- α-cristobalite SiO2(101) surface with 4.9 single silanol groups per nm², C atom (in C4H10AlO; bonded to 3 H and Al) of the adsorbed product of the step O-H* + AlMe2(OiPr) → O-AlMe(OiPr)* + CH4, adsorbate coverage of 0.61 per nm²: HSE06 ΔSCF on r2SCAN+rVV10 geometries (remark: its lab check passed, but had no case like this; the product may have lower forms) core-level C 1s binding energy (from the vacuum level of the adsorbate-free surface, calibrated to one measured line) 289.09 eV